Y<sub>31</sub>MoAg<sub>32</sub> [Im-3m]
functional: r2SCAN meta-GGA
G: 28 GPa
Young's modulus (Y): 74 GPa

Ti<sub>3</sub>Tc<sub>2</sub>Pd [P-3m1]
functional: r2SCAN meta-GGA
G: 94 GPa
Young's modulus (Y): 244 GPa

D024 TiPd3 [P63/mmc]
functional: r2SCAN meta-GGA
G: 89 GPa
Young's modulus (Y): 232 GPa

ScMnPt2 [P4/mmm]
functional: r2SCAN meta-GGA
G: 71 GPa
Young's modulus (Y): 185 GPa

Mn<sub>13</sub>Ga<sub>4</sub>Ge<sub>2</sub>Sb<sub>2</sub>O<sub>28</sub> [C2/m]
functional: r²SCAN+U
G: 49 GPa
Young's modulus (Y): 130 GPa

Y<sub>5</sub>BeS<sub>4</sub> [I4/m]
functional: r2SCAN meta-GGA
G: 56 GPa
Young's modulus (Y): 139 GPa

Pt<sub>8</sub>Sn [I4/mmm]
functional: r2SCAN meta-GGA
G: 57 GPa
Young's modulus (Y): 160 GPa

EuPd<sub>3</sub>O<sub>4</sub> [Pm-3n]
functional: r2SCAN meta-GGA
G: 60 GPa
Young's modulus (Y): 162 GPa

Ti<sub>3</sub>IrN [Cmcm]
functional: r2SCAN meta-GGA
G: 113 GPa
Young's modulus (Y): 290 GPa

HfZr3N4 [P-3m1]
functional: r2SCAN meta-GGA
G: 182 GPa
Young's modulus (Y): 442 GPa

CaRh<sub>2</sub>B<sub>2</sub> [Fddd]
functional: r2SCAN meta-GGA
G: 58 GPa
Young's modulus (Y): 155 GPa

tetragonal MgF<sub>2</sub>
functional: r²SCAN+rVV10
G: 55 GPa
Young's modulus (Y): 141 GPa
experiment: shear modulus 53.9 GPa, Young's modulus 140 GPa (single crystal)